{"formula": "CaSnZr2O6", "sg": "Pmm2, orthorhombic", "xc": "WC", "remark": "doubtful: it relaxed to a cell whose proportions differ from the given one's by over 8%", "ΔEf [eV/atom]": -3.06}